DFT results

When the first intermediate in the aqueous cleavage of the Si-O bond of Si(OH)2-O in the ring Si(OH)2O(SiH2O)2 (a cluster model of strained SiO2) by acid hydrolysis with H3O⁺ (3 further explicit waters, etchant at 1 mol/L, associative path; at this point: adduct) is calculated with ωB97M-V/SMD//B3LYP-D4, the Wiberg bond index of the Si–O bond to the leaving group is 0.69, the partial charge on the central Si from IAO population analysis is 1.89 e and the net atomic charge of the leaving O from IAO population analysis is -1.02 e.
When the wet-etch reaction in which aqueous HF₂⁻ breaks the Si-Si bond of silicon modeled as a SiH₂(OH)-SiH₃ cluster (3 further explicit waters, etchant at 1 mol/L, associative path) is calculated with r²SCAN-D4/SMD//B3LYP-D4 (remark: this method missed its lab check), the Gibbs free energy barrier at 25 °C (largest rise from the reactants or any preceding minimum) is 56.0 kJ mol⁻¹ and the log10 of the reaction rate per bond in 1/s from the Eyring equation at 25 °C with 1 M etchant is 3.0.
When a single O adatom on Pt(111) is calculated with RPBE (remark: not checked against measurements), the energy change on adsorbing an isolated atom on the surface (negative if bound) is -3.792 eV.
When a Zn atom (bonded to 5 O; 2.88 Å from the defect) at interstitial H (charge -1; as a hydroxyl; nearest metals Zn at 2.4 Å, Zn at 2.4 Å, Zn at 2.4 Å, Zn at 2.9 Å and Zn at 3.0 Å) in amorphous InGaZnO₄ (a-InGaZnO₄) is calculated with LAK on r²SCAN geometries (remark: such values missed their lab check; a learned potential made the glass; metals trap two of the electrons, and in HSE06 such forms are almost never as stable as charge +1; includes a lasting rearrangement of the glass), the ⁶⁷Zn quadrupole coupling constant (C_Q) is -16.7 MHz.
When a surface Ti atom (bonded to 5 N, and to N of the adsorbate; level with the adsorbate-free surface's top heavy atom; one of 2 alike) beside intact adsorbed Hf(NMe2)4 on clean TiN(100) (coverage 0.86 per nm²) is calculated with r²SCAN on r²SCAN+rVV10 geometries, the initial-state Bader charge of Ti (no core hole) is 1.87 e and the Bader charge on Ti in the core-hole state, including the charge of the hole is 1.49 e.
When AlMe2Cl adsorbed on bare Re(0001) (coverage 0.95 per nm², intact) is calculated with rev-vdW-DF2 (remark: the same calculation in r2SCAN+rVV10 missed its lab check; at best metastable, as a reacted form is lower in r2SCAN+rVV10), the adsorption energy referenced to half a gas-phase [AlMe2Cl]2 molecule is -1.26 eV.
When initially bare Ir(111), after adsorbing 1.3 I per nm² (0.76 nm² cell) is calculated with rev-vdW-DF2//r²SCAN+rVV10 (remark: r2SCAN+rVV10 missed its lab check on level shifts), the work function Φ is 5.00 eV and the Φ(modified) − Φ(unmodified) is -0.77 eV.
We ran HISS on the O vacancy in sinoite (disilicon dinitride oxide) (net spin 1 μB at charge -1 and 0 μB at charge -2) (remark: a lower electronic state was found; such values missed their lab check) and found that its emission FWHM at 0 K for hole capture in charge state -2 is 0.78 eV.
When an isolated pair of neutral He and Si atoms (lowest electronic state found, spin-unrestricted) is calculated with scalar-relativistic r²SCAN, the S² expectation value at an internuclear distance of 0.6 Å is 2.04, the S² expectation value at an internuclear distance of 0.7 Å is 2.04, the S² expectation value at an internuclear distance of 0.8 Å is 2.04, the S² expectation value at an internuclear distance of 0.9 Å is 2.04, the S² expectation value at an internuclear distance of 1 Å is 2.03 and the S² expectation value at an internuclear distance of 1.1 Å is 2.03.
We ran r²SCAN+rVV10 on a short-circuited TaN(111)/Ga₀.₆₇Sc₀.₃₃N(0001)/TaN(111) capacitor with a wurtzite film and Ta-terminated electrodes (8 cation planes thick, ordered alloy with zigzag chains of the rarer cation, rock-salt TaN strained to fit the film, single domain, at the interface that the polarization points away from) (remark: not checked against measurements; the electrode is strained by up to 6.5%; an interface reacted) and found that its film–electrode spacing, measured from the outermost cations to the first electrode plane is 2.25 Å, its first-layer buckling of the electrode is 0.16 Å, its areal Bader charge density of the nearer half of the electrode is 11.68 e/nm², its average net Bader charge of the outermost N in the film is -1.64 e and its height of the film's outermost N atom relative to its last cation plane is 2.30 Å.
We ran HSE06 on r²SCAN geometries on Si:Sb (Fd-3m, [Sb] = 7.7×10²⁰ cm⁻³, 1.56% of Si sites) (periodic array of neutral dopants, at the undoped r2SCAN lattice, no spin-orbit coupling) (remark: not checked against measurements) and found that its rigid-band EF − E_CBM of the pure host at equal electron concentration is 0.243 eV and its N(EF) of the undoped host with rigid bands filled to the same electron concentration is 5.8e+21 per eV per cm³.
We ran transition-state theory on r²SCAN+rVV10 on the reaction H2(g) + Cl* → H* + HCl(g) (exchange with a surface group; the two bonds swap partners) at a surface Si atom on chlorine-covered silicon (001) 2×1 surface (2.36 nm² cell) (remark: not checked against measurements) and found that its log10 of the reaction rate per free site in s⁻¹ from the gas at 1 Torr and 400 °C is -10.6, its log10 of the reaction rate per free site in s⁻¹ from the gas at 1 Torr and 600 °C is -7.2, its log10 of the reaction rate per free site in s⁻¹ from the gas at 1 Torr and 800 °C is -5.1 and its log10 of the reaction rate per free site in s⁻¹ from the gas at 1 Torr and 1000 °C is -3.5.